{"compound": "Cs2Sr2Ta3O10", "space_group": "I4/mmm, tetragonal", "method": "r²SCAN+rVV10", "formation enthalpy [eV per atom]": -3.1}
{"compound": "orthorhombic perovskite CaVO3", "experiment": "density 4.291 g/cm³ (perovskite type, X-ray cell volume)", "method": "HSE06", "calculated Eg^dir [eV]": 2.16, "mass per unit volume [g/cc]": 4.31, "energy relative to competing phases [meV atom⁻¹]": 24}
{"compound": "AsO2F", "space_group": "Cc", "method": "HSE06", "calculated Eg^dir [eV]": 3.42, "calculated Eg (with SOC) [eV]": 3.39}
{"compound": "PdTi11O24", "space_group": "P2, monoclinic", "system": "(113) surface", "method": "r²SCAN+U", "adsorption energy of H2O at a cation site [eV]": -2.02, "adsorption energy of NH3 at a cation site [eV]": -2.52, "adsorption energy difference (H2O minus NH3) at a metal or metalloid cation site [eV]": 0.50}